First-principles data

[HSE06] MgPSe3, ultrathin sheet: lattice constant a = 6.415 Å, geometric thickness (center to center of the outermost atoms) = 3.422 Å
[r2SCAN] Cs2BaCd2O4 (C2/m), (010) surface, 7.9 Å film: surface energy per unit area = 0.5 J m⁻²
[LDA] KFeO2 (I-42d), Mn substituting for Fe, 1 in 8: total magnetization of the cell = 1 μ_B, maximum spin magnetic moment on a single atom = 3.667 μ_B
[MS-PBEl] Hf2TlC(10-10) surface (P63/mmc, no. 194), 14.3 Å thick film: electronic density of states near the Fermi level (within about 0.2 eV) = 0.461 states/eV per atom
[MACE-MPA-0 (machine-learned potential)] LaRuSbO6 (P312, no. 149): mean atomic volume = 14 Å3/atom
[r2SCAN] HfTaVC2 (R3m, no. 160), silicon substitutional on carbon (Si_C) (next to 3 Ta and 3 V), substitution level 1/14: lattice constant a = 3.169 Å, unit-cell parameter c = 22.14 Å, average bond length at the dopant site (6 nearest neighbors) = 2.355 Å, change in average atomic volume = 2.758 %
[PBEsol] BeZnS2 (Pmn21), (010) surface, 14.5 Å film: E_vac − E_CBM = 3.3 eV
[PBEsol] Ba2Al4Si3Ge (P-4m2, no. 115), neutral silicon vacancy (V_Si) (5-fold site), 30-site supercell: electronic density of states near the Fermi level (within about 0.4 eV) = 0.372 states/eV per atom